Relaxed structures from a DFT study of a regular Si-O bond near the interface of orthorhombic HfO2(100) on amorphous SiO2

They can include metastable forms and reference structures, such as a clean host or a free molecule. Learned potentials proposed many of the starting structures, and made any amorphous part.

A reaction's end (H2Hf50O175Si37), relaxed in HSE06:
264
Lattice="11.2608 0 0 0.0512 11.2991 0 0 0 25.829" pbc="T T T"
O 9.647 7.973 0.013
O 11.17 10.219 0.034
O 6.715 1.079 0.148
O 2.879 6.01 0.158
O 4.945 7.638 0.216
O 9.274 1.913 0.294
O 0.346 6.769 0.323
O 7.241 8.848 0.26
O 4.871 4.15 0.419
O 2.448 10.918 0.386
Hf 2.395 1.836 0.948
Hf 9.076 4.12 0.954
Hf 1.093 4.964 0.966
Hf 3.548 9.294 1.087
Hf 11.251 8.574 1.193
Hf 4.618 5.873 1.294
Hf 6.805 10.685 1.26
Hf 10.421 0.609 1.431
Hf 5.877 2.795 1.354
Hf 8.193 7.382 1.401
O 8.755 10.71 1.748
O 4.219 1.608 1.784
O 10.866 3.704 1.848
O 6.554 6.192 1.88
O 1.854 8.43 1.892
O 0.939 1.092 2.445
O 7.665 3.325 2.419
O 2.01 3.39 2.433
O 5.309 10.054 2.396
O 3.197 5.565 2.65
O 8.853 5.593 2.572
O 4.151 7.874 2.639
O 9.882 7.906 2.554
O 6.458 1.015 2.719
O 10.991 10.192 2.669
O 0.715 6.124 2.941
O 5.286 4.01 3.024
O 7.475 8.646 2.98
O 3.015 10.683 3.018
O 9.765 1.624 3.106
Hf 4.588 0.512 3.598
Hf 0.256 2.837 3.608
Hf 7.03 5.097 3.641
Hf 2.413 7.297 3.609
Hf 9.236 9.659 3.708
Hf 7.917 1.807 4.013
Hf 3.415 4.058 4.01
Hf 10.261 6.279 4.013
Hf 5.631 8.557 3.958
Hf 1.258 10.833 3.975
O 3.486 1.967 4.458
O 10.299 4.224 4.516
O 5.803 6.503 4.479
O 1.246 8.75 4.5
O 8.067 11.057 4.525
O 0.508 1.282 5.013
O 7.269 3.557 5.046
O 9.526 8.075 5.045
O 5.045 10.317 5.011
O 2.736 5.804 5.107
O 1.667 3.536 5.207
O 8.432 5.806 5.198
O 3.922 8.05 5.232
O 10.672 10.336 5.245
O 6.155 1.295 5.303
O 9.125 2.022 5.745
O 4.652 4.251 5.712
O 0.168 6.513 5.719
O 6.918 8.793 5.674
O 2.457 11.047 5.707
Hf 2.288 1.792 6.261
Hf 9.063 4.068 6.276
Hf 4.548 6.322 6.262
Hf 0.066 8.597 6.255
Hf 6.821 10.851 6.265
Hf 10.313 0.624 6.598
Hf 5.827 2.868 6.648
Hf 1.348 5.112 6.648
Hf 8.075 7.398 6.582
Hf 3.63 9.637 6.598
O 6.391 6.207 7.108
O 1.906 8.525 7.126
O 4.105 1.738 7.175
O 10.891 3.953 7.154
O 8.632 10.786 7.161
O 0.823 1.13 7.577
O 9.851 7.93 7.625
O 5.385 10.203 7.634
O 7.603 3.423 7.697
O 3.134 5.641 7.673
O 8.74 5.662 7.812
O 4.261 7.936 7.827
O 10.987 10.171 7.799
O 6.487 1.154 7.941
O 1.975 3.377 7.905
O 0.752 6.239 8.332
O 7.489 8.531 8.321
O 9.732 1.736 8.403
O 5.234 3.947 8.408
O 3.06 10.775 8.352
Hf 4.712 0.635 8.928
Hf 0.175 2.865 8.918
Hf 6.925 5.189 8.886
Hf 2.488 7.396 8.855
Hf 9.182 9.69 8.863
Hf 1.214 10.776 9.131
Hf 10.153 6.399 9.17
Hf 7.895 1.905 9.323
Hf 3.411 4.02 9.326
Hf 5.671 8.674 9.269
O 1.192 8.727 9.643
O 5.705 6.585 9.693
O 10.277 4.331 9.798
O 8.223 11.206 9.935
O 3.509 1.952 9.952
O 0.611 1.212 10.086
O 2.719 5.805 10.23
O 9.534 8.127 10.219
O 5.123 10.432 10.23
O 10.656 10.334 10.336
O 7.273 3.688 10.378
O 8.358 5.939 10.374
O 3.846 8.158 10.463
O 6.151 1.45 10.594
O 1.594 3.525 10.593
O 4.635 4.28 11.028
O 11.259 6.534 10.992
O 6.941 8.922 10.959
O 9.123 2.193 11.107
O 2.274 10.827 11.075
Hf 4.48 6.384 11.408
Hf 0.09 8.62 11.409
Hf 2.164 1.548 11.472
Hf 9.014 4.253 11.455
Hf 6.699 10.931 11.641
Hf 9.951 0.412 11.652
Hf 1.237 5.251 11.81
Hf 8.121 7.513 11.868
Hf 5.902 3.05 12.08
O 6.326 6.321 12.246
Hf 3.354 9.439 12.231
O 1.793 8.224 12.271
O 10.826 3.98 12.482
O 0.297 1.482 12.595
O 8.43 11.061 12.557
O 3.008 5.802 12.792
O 3.46 1.068 12.931
O 8.793 5.766 12.94
O 9.825 8.166 12.856
O 10.95 10.287 12.908
O 4.586 7.764 13.012
O 5.135 10.384 13.037
O 6.074 1.274 13.099
O 1.896 3.312 13.241
O 7.521 3.742 13.168
Si 0.293 2.875 13.388
O 4.555 3.448 13.57
O 7.25 8.212 13.571
Si 4.763 0.536 13.738
O 0.795 5.866 13.744
Si 6.002 7.231 13.738
Si 10.289 9.256 13.98
Si 7.857 5.089 14.095
O 2.715 9.87 14.115
Si 3.172 3.534 14.347
Si 2.272 6.126 14.259
O 6.53 5.873 14.608
O 11.007 2.686 14.847
O 0.307 8.684 14.783
O 2.908 4.922 15.141
O 2.593 7.466 15.122
Si 1.866 8.95 15.099
O 9.187 9.607 15.109
O 4.735 0.697 15.368
O 2.842 2.387 15.447
O 8.774 4.942 15.424
H 4.259 7.73 15.358
O 5.247 7.748 15.39
O 0.373 0.303 15.963
H 5.525 7.119 16.068
Si 11.022 1.773 16.174
Si 4.083 1.853 16.326
O 9.498 7.345 16.398
O 5.028 3.181 16.489
O 9.47 1.58 16.579
Si 9.206 8.932 16.593
O 1.816 9.521 16.633
Si 9.416 5.758 16.672
O 10.813 5.034 17.059
Si 0.59 10.457 17.119
O 0.546 2.628 17.299
O 7.463 3.107 17.268
O 7.786 9.135 17.402
O 10.451 9.648 17.367
Si 6.006 3.619 17.692
O 3.669 1.423 17.839
Si 8.651 2.193 17.822
O 8.599 5.574 18.041
Si 11.054 3.811 18.105
O 6.066 5.207 18.072
O 0.946 11.262 18.479
O 8.001 0.989 18.664
O 9.687 3.115 18.667
Si 7.074 8.913 18.868
O 5.525 2.813 19.002
Si 7.322 5.815 18.954
O 5.456 9.042 19.141
Si 4.24 1.886 19.302
O 0.673 4.298 19.34
O 7.309 7.38 19.27
O 1.258 6.88 19.662
Si 8.425 0.105 19.941
O 7.78 9.953 19.88
Si 0.338 10.922 19.937
O 10.053 11.267 19.973
O 4.723 0.583 20.097
O 0.526 9.343 20.069
O 3.279 2.681 20.353
O 7.436 5.047 20.36
Si 1.157 5.421 20.359
O 3.07 8.705 20.357
Si 1.537 8.211 20.545
Si 4.673 8.783 20.565
O 2.631 5.109 20.904
O 0.98 0.446 21.121
O 5.07 4.357 21.202
O 8.009 0.898 21.258
O 5.18 7.444 21.32
Si 3.556 3.909 21.41
O 5.043 9.929 21.647
Si 4.685 0.202 21.674
Si 6.577 4.624 21.66
O 0.182 5.507 21.651
O 1.079 7.918 22.072
O 7.23 3.272 22.228
O 3.261 0.467 22.324
Si 7.245 1.679 22.406
Si 1.689 0.669 22.538
O 5.755 1.073 22.51
O 6.509 5.788 22.785
Si 0.457 6.608 22.815
Si 5.463 7.027 22.862
O 3.35 3.668 23.002
O 1.377 2.138 23.137
O 4.092 6.682 23.626
O 1.254 10.883 23.648
O 10.36 6.758 23.667
O 6.163 8.227 23.718
O 8.085 1.42 23.766
O 1.622 6.209 23.84
Si 2.498 2.848 24.115
Si 2.831 6.949 24.643
O 3.301 1.737 24.942
O 2.665 8.474 25.143
Si 5.868 8.677 25.224
Si 1.151 11.064 25.233
Si 7.905 1.927 25.262
Si 10.15 6.431 25.256
O 1.869 3.573 25.481
O 10.639 4.788 25.514
O 7.413 3.422 25.619
O 5.198 10.098 25.616
O 0.584 1.227 25.752
O 8.602 5.888 25.803

A reaction's end (H2Hf50O175Si37), relaxed in HSE06:
264
Lattice="11.2608 0 0 0.0512 11.2991 0 0 0 25.829" pbc="T T T"
O 9.656 7.959 0.017
O 11.179 10.201 0.032
O 6.721 1.073 0.138
O 2.887 6.002 0.14
O 4.963 7.624 0.213
O 9.28 1.911 0.309
O 0.36 6.757 0.313
O 7.255 8.836 0.264
O 4.87 4.137 0.426
O 2.455 10.905 0.39
Hf 2.401 1.82 0.95
Hf 9.087 4.112 0.96
Hf 1.105 4.954 0.962
Hf 3.563 9.284 1.084
Hf 11.261 8.557 1.193
Hf 6.812 10.679 1.248
Hf 4.622 5.867 1.286
Hf 10.427 0.593 1.428
Hf 5.882 2.785 1.355
Hf 8.199 7.367 1.403
O 8.761 10.694 1.744
O 4.226 1.595 1.787
O 10.877 3.696 1.849
O 6.557 6.174 1.887
O 1.869 8.413 1.884
O 0.945 1.076 2.443
O 7.672 3.315 2.427
O 2.016 3.373 2.434
O 5.323 10.041 2.395
O 3.201 5.547 2.643
O 8.858 5.579 2.575
O 4.166 7.852 2.629
O 9.891 7.891 2.553
O 6.469 1.002 2.701
O 10.998 10.176 2.662
O 0.72 6.11 2.937
O 5.293 3.987 3.035
O 7.484 8.62 2.986
O 3.027 10.664 3.017
O 9.77 1.609 3.103
Hf 4.603 0.502 3.596
Hf 0.26 2.82 3.606
Hf 7.034 5.081 3.643
Hf 2.425 7.283 3.603
Hf 9.242 9.644 3.702
Hf 7.918 1.798 4.003
Hf 3.418 4.037 4.006
Hf 10.268 6.262 4.011
Hf 5.638 8.541 3.956
Hf 1.267 10.817 3.966
O 3.48 1.946 4.454
O 10.296 4.205 4.515
O 5.812 6.483 4.496
O 1.246 8.73 4.485
O 8.065 11.045 4.514
O 0.512 1.263 5.007
O 9.529 8.057 5.039
O 5.051 10.3 5.013
O 7.267 3.542 5.061
O 2.74 5.784 5.106
O 1.669 3.515 5.207
O 8.432 5.786 5.2
O 3.917 8.033 5.21
O 10.675 10.318 5.227
O 6.133 1.289 5.261
O 9.116 2.004 5.736
O 4.645 4.227 5.72
O 0.175 6.491 5.714
O 6.916 8.773 5.673
O 2.463 11.023 5.7
Hf 0.07 8.58 6.235
Hf 6.827 10.852 6.249
Hf 2.289 1.766 6.258
Hf 9.064 4.047 6.272
Hf 4.545 6.304 6.255
Hf 10.31 0.606 6.589
Hf 5.824 2.845 6.645
Hf 1.349 5.085 6.644
Hf 8.073 7.383 6.58
Hf 3.644 9.618 6.59
O 10.888 3.937 7.141
O 1.921 8.49 7.101
O 8.645 10.742 7.136
O 4.109 1.724 7.18
O 6.377 6.185 7.151
O 0.824 1.102 7.564
O 9.862 7.902 7.604
O 5.406 10.177 7.642
O 7.594 3.418 7.734
O 3.134 5.61 7.689
O 6.518 1.122 7.846
O 8.738 5.641 7.807
O 4.299 7.888 7.786
O 11.004 10.145 7.776
O 1.95 3.349 7.908
O 0.752 6.206 8.328
O 7.508 8.496 8.312
O 3.067 10.726 8.332
O 9.719 1.721 8.36
O 5.224 3.929 8.442
Hf 2.489 7.384 8.814
Hf 9.208 9.667 8.841
Hf 4.746 0.603 8.92
Hf 0.138 2.831 8.906
Hf 6.934 5.16 8.885
Hf 10.165 6.382 9.142
Hf 1.228 10.754 9.12
Hf 7.855 1.9 9.33
Hf 3.379 3.95 9.333
Hf 5.675 8.662 9.259
O 1.179 8.695 9.612
O 10.256 4.323 9.771
O 5.793 6.58 9.84
O 3.466 1.893 9.915
O 8.332 11.215 9.926
O 0.598 1.185 10.06
O 9.599 8.118 10.191
O 5.069 10.353 10.24
O 2.667 5.799 10.285
O 3.809 8.139 10.316
O 10.688 10.303 10.318
O 6.162 1.29 10.387
O 8.345 5.951 10.365
O 7.185 3.706 10.49
O 1.572 3.5 10.625
O 7.033 8.969 10.896
O 9.136 2.206 11.029
O 11.232 6.506 10.996
O 4.486 4.231 11.067
O 2.275 10.791 11.087
Hf 4.417 6.397 11.322
Hf 8.998 4.243 11.43
Hf 0.156 8.616 11.4
Hf 2.144 1.501 11.461
Hf 9.905 0.398 11.582
Hf 6.689 10.946 11.56
Hf 1.196 5.245 11.815
Hf 8.233 7.547 11.818
O 1.867 8.119 12.207
Hf 3.437 9.378 12.25
Hf 5.864 3.511 12.377
O 0.247 1.476 12.542
O 10.798 3.988 12.456
O 5.854 5.678 12.638
O 8.381 11.118 12.552
O 4.728 7.822 12.713
O 9.845 8.205 12.843
O 8.814 5.807 12.852
O 10.937 10.317 12.86
O 3.367 1.155 13.011
O 5.943 1.585 13.01
O 3.076 5.75 13.029
O 5.169 10.55 12.991
O 1.79 3.306 13.337
O 7.743 3.73 13.3
H 3.719 4.996 13.279
Si 0.201 2.843 13.36
O 7.142 7.938 13.385
Si 4.759 0.69 13.688
O 0.74 5.926 13.679
O 4.324 3.681 13.772
Si 5.947 6.945 13.84
Si 10.277 9.324 13.963
O 2.768 9.745 14.11
Si 8.142 5.098 14.17
Si 2.102 6.113 14.461
Si 2.931 3.465 14.551
O 10.867 2.667 14.798
O 6.902 5.86 14.807
O 0.287 8.813 14.789
O 4.925 7.235 15.08
O 9.124 9.611 15.062
Si 1.861 8.956 15.159
O 4.793 0.771 15.33
O 2.543 4.826 15.333
O 2.324 7.412 15.322
O 9.207 4.971 15.379
O 2.76 2.263 15.586
O 0.34 0.371 15.934
H 5.202 6.792 15.883
Si 10.949 1.817 16.161
Si 4.098 1.807 16.38
O 9.556 7.421 16.445
O 4.958 3.192 16.534
O 9.424 1.585 16.617
Si 9.18 8.993 16.577
O 1.803 9.626 16.649
Si 9.531 5.837 16.715
Si 0.556 10.543 17.103
O 0.49 2.716 17.234
O 7.431 3.12 17.259
O 10.911 5.207 17.28
O 10.402 9.757 17.334
O 7.754 9.175 17.372
Si 5.977 3.631 17.708
O 3.741 1.332 17.887
Si 8.628 2.236 17.852
O 8.526 5.571 17.93
O 6.012 5.209 18.098
Si 11.069 3.853 18.16
O 0.833 0.064 18.463
O 8.015 1.038 18.727
O 9.671 3.179 18.667
Si 7.058 8.922 18.841
Si 7.303 5.827 18.912
O 5.55 2.8 19.021
O 7.323 7.39 19.231
O 5.447 9.041 19.152
Si 4.29 1.851 19.343
O 0.72 4.198 19.423
O 1.278 6.831 19.667
O 0.592 9.337 19.945
O 7.771 9.954 19.853
Si 0.346 10.917 19.921
Si 8.431 0.092 19.962
O 10.054 11.217 20.028
O 4.796 0.569 20.15
O 7.453 5.06 20.323
O 3.312 2.651 20.376
Si 1.185 5.382 20.388
O 3.084 8.664 20.393
Si 1.539 8.191 20.513
Si 4.687 8.763 20.581
O 2.659 5.09 20.939
O 1.009 0.401 21.12
O 5.096 4.345 21.203
O 8.011 0.839 21.301
O 5.218 7.423 21.318
Si 3.589 3.887 21.425
Si 6.611 4.616 21.629
Si 4.72 0.177 21.721
O 0.197 5.494 21.666
O 5.056 9.9 21.68
O 1.005 7.948 22.028
O 7.261 3.254 22.181
O 3.283 0.445 22.341
Si 7.262 1.669 22.42
Si 1.709 0.644 22.538
O 5.775 1.056 22.569
O 6.549 5.767 22.772
Si 0.45 6.627 22.802
Si 5.499 7.003 22.859
O 3.386 3.643 23.017
O 1.399 2.119 23.13
O 4.126 6.664 23.626
O 10.36 6.75 23.668
O 6.198 8.202 23.721
O 1.266 10.866 23.651
O 8.119 1.444 23.774
O 1.64 6.257 23.807
Si 2.514 2.827 24.116
Si 2.857 6.95 24.63
O 3.31 1.716 24.95
O 2.7 8.474 25.136
Si 5.886 8.661 25.22
Si 1.159 11.049 25.234
Si 7.915 1.928 25.27
Si 10.158 6.419 25.255
O 1.878 3.558 25.477
O 10.647 4.777 25.515
O 7.418 3.42 25.633
O 5.215 10.084 25.609
O 0.589 1.212 25.751
O 8.611 5.875 25.804
